r²SCAN gives V_O near the SiO$_{2}$/Al$_{0.25}$Ga$_{0.75}$N interface on the polar faces of Al$_{0.25}$Ga$_{0.75}$N (1.0 Å deep in a-SiO$_{2}$ beyond interface no. 1 (metal-polar Al$_{0.25}$Ga$_{0.75}$N(0001)), 1 Al and 1 Si around the site) (remark: one site in one model; a metastable level in HSE06; includes a wider rearrangement of the stack; the same calculation in HSE06 missed its lab check) an energy of the +2/+1 transition level relative to the valence-band edge of Al$_{0.25}$Ga$_{0.75}$N of 2.01 eV.